Simulation summary

With r²SCAN+SOC, we obtain for NaBiWTeO<sub>8</sub> (I-4) an energy separation of the spin-split valence bands of 72 meV and a spin-orbit-induced spin splitting in the conduction band of 390 meV.
With r²SCAN+SOC, we obtain for FrLa2F7 (Cmmm) an energy separation of the spin-split valence bands of 0.00 meV, a valence-band spin-splitting constant of 0.00 eV Å, a spin-orbit-induced spin splitting in the conduction band of 0.00 meV and a spin-splitting parameter α of the conduction band of 0.00 eV Å.
Calculations on Na<sub>6</sub>Pb<sub>3</sub>P<sub>4</sub>S<sub>16</sub> (R3m) with r²SCAN+SOC yield an energy separation of the spin-split valence bands of 0.00 meV, a spin-orbit-induced spin splitting in the conduction band of 83 meV and a spin-splitting parameter α of the conduction band of 0.52 eV Å.
With r²SCAN+SOC, we obtain for TlRe3Se4Cl2 (P-1) an energy separation of the spin-split valence bands of 0.00 meV, a valence-band spin-splitting constant of 0.00 eV Å, a spin-orbit-induced spin splitting in the conduction band of 0.00 meV and a spin-splitting parameter α of the conduction band of 0.00 eV Å.